GGA-PBEsol predicts that Ti$_{4}$Ag$_{5}$Au (Amm2, No. 38) has a magnetic moment of 0.21 μ_B/atom. HSE gives a (1 1 0) slab of AgCu$_{5}$ (Amm2, No. 38) (d$_{slab}$ = 4.4 Å) a computed E$_{g}$ of 0.00 eV. LDA (VWN) gives a substitutional Ag impurity at the Fe site (next to 8 Fe) in D03 triiron aluminide (1/24 substitution) an electronic DOS in a window of about ±0.4 eV centered on the Fermi energy of 1.053 states/eV per atom, a spin polarization near the Fermi level of -33.99 % and a max. atomic spin moment m$_{s}$ of 2.416 μ_B. r²SCAN gives a substitutional Ga impurity at the In site (4-fold site) in CaMnIn$_{4}$S$_{8}$ (R3m, No. 160) (1/8 substitution) (remark: not the ground state) a substitution energy of 0.46 eV.